DFT results

zincblende CdO(110) slab, film thickness 9.0 Å
functional: GGA-PBEsol
conduction band minimum below the vacuum level: 5.25 eV

ordered GaTe0.5S0.5 (R3m), 2D sheet, 2 layers thick
functional: rev-vdW-DF2
remark: doubtful
conduction band minimum below the vacuum level: 5.40 eV

CdSrF4(11-20) slab (R-3m), film thickness 4.0 Å
functional: GGA-PBEsol
conduction band minimum below the vacuum level: 2.72 eV

PbCl2-type CaF2(010) slab, film thickness 8.9 Å
functional: r²SCAN
conduction band minimum below the vacuum level: 0.69 eV

NiWO4 (P2/c), (001) surface, 7.4 Å film
functional: HSE
conduction band minimum below the vacuum level: 4.67 eV

FeS2, film, in (001) orientation,, ≈8-Å-thick layer
functional: GGA-PBE
conduction band minimum below the vacuum level: 3.99 eV

ordered Ge0.5Si0.5O2(001) slab (P21), film thickness 21.1 Å
functional: GGA-PBEsol
conduction band minimum below the vacuum level: 5.42 eV

ordered MoS1.5Se0.5 (P21/m), 2D sheet, 2 layers thick
functional: optB88-vdW
conduction band minimum below the vacuum level: 4.64 eV

SnHfO4(010) slab (P21/m), film thickness 7.0 Å
functional: r²SCAN
conduction band minimum below the vacuum level: 4.14 eV

Hg2CdS3(11-20) slab (P3m1), film thickness 6.2 Å
functional: LDA
conduction band minimum below the vacuum level: 4.65 eV

Li3As (P6/mmm), (11-20) surface, 11.3 Å film
functional: HSE06@PBE
conduction band minimum below the vacuum level: 2.99 eV

BaTeS2 (P-421m), (100) surface, 7.2 Å film
functional: HSE06@PBE
conduction band minimum below the vacuum level: 3.66 eV

ordered GeSe0.5Te0.5 (P21/m), 2D sheet, 2 layers thick
functional: LDA
conduction band minimum below the vacuum level: 3.69 eV

RhLaO3(001) slab (Pnma), film thickness 10.9 Å
functional: GGA-PBEsol
conduction band minimum below the vacuum level: 4.23 eV

geikielite (TiMgO3) (R-3), (0001) slab, film thickness 14.0 Å
functional: GGA-PBE
conduction band minimum below the vacuum level: 2.00 eV

Ti2N2ClBr (R3m), sheet, 2 layers
functional: revPBE
remark: doubtful
conduction band minimum below the vacuum level: 5.05 eV

AlGaNP(11-20) slab (R3m), film thickness 3.5 Å
functional: WC
conduction band minimum below the vacuum level: 3.49 eV

PbSnO3 (Cmcm), (110) surface, 12.4 Å film
functional: PBEsol0
conduction band minimum below the vacuum level: 2.97 eV

Si3As3N(0001) slab (P63/m), film thickness 9.6 Å
functional: PBEsol+D3(BJ)
conduction band minimum below the vacuum level: 4.02 eV

rutile TiO2 (P42/mnm), (100) surface, 11.6 Å film
functional: LDA
conduction band minimum below the vacuum level: 5.98 eV
lab value: TiO2 (rutile, P42/mnm): electron affinity = 4 eV (single crystal, vacuum-reduced n-type, derived using Au work function 4.9 eV, Au Schottky barrier height)

ordered Sc0.5Al0.5N, film, in (11-20) orientation,, approx. thickness: 9 Å, orientation: {110} (parent cubic basis), substitution: B for outermost Al
functional: GGA-PBEsol
conduction band minimum below the vacuum level: 2.92 eV

WSSe, neutral S antisite on the Se site in a sheet, 36-atom supercell
functional: HSEsol
remark: doubtful
conduction band minimum below the vacuum level: 3.83 eV

orthorhombic perovskite ScLaO3(001) slab, film thickness 11.3 Å
functional: GGA-PBEsol
conduction band minimum below the vacuum level: 1.94 eV

ordered MgTe0.25Se0.75(11-20) slab (R3m), film thickness 8.7 Å
functional: HSE
conduction band minimum below the vacuum level: 3.24 eV

InTe (P63/mmc), 2D sheet, 2 layers thick
functional: PBE+D3(BJ)
conduction band minimum below the vacuum level: 4.10 eV

Zn3SSe2(11-20) slab (P3m1), film thickness 6.0 Å
functional: GGA-PBEsol
conduction band minimum below the vacuum level: 3.78 eV

InN(11-20) slab, film thickness 9.0 Å
functional: HSE
conduction band minimum below the vacuum level: 4.78 eV
lab value: InN (P63mc): electron affinity = 5.8 eV (approximate value)

ordered AlP0.2As0.6Sb0.2(11-20) slab (R3m), film thickness 8.1 Å
functional: r²SCAN
conduction band minimum below the vacuum level: 4.15 eV

BiIn, film, in (110) orientation,, ~10 Å thick, outermost Bi replaced by P
functional: PW91
conduction band minimum below the vacuum level: 4.55 eV

Sc4InN5 (I4/m), (001) surface, 6.8 Å film
functional: GGA-PBE
conduction band minimum below the vacuum level: 2.71 eV

Ga2Se3, film, in (010) orientation,, ~12 Å thick, outermost Se replaced by Te
functional: WC
conduction band minimum below the vacuum level: 3.86 eV

Ga3Te2Se, 2D sheet
functional: BLYP
remark: doubtful
conduction band minimum below the vacuum level: 3.72 eV